At the r²SCAN+rVV10 level, BiBa2 [P4/nmm, no. 129] shows an electron effective mass m* of 0.36 mₑ.

According to r²SCAN+rVV10, Ga3InSe4 [P6_3mc, no. 186] has an electron effective mass m* of 0.15 mₑ.

At the r²SCAN+rVV10 level, DyTbTl2S4 [P2/m, no. 10] shows an electron effective mass m* of 1.10 mₑ.

According to r²SCAN+rVV10, NaH2Cl3 [P2_1/m, no. 11] has an electron effective mass m* of 0.54 mₑ.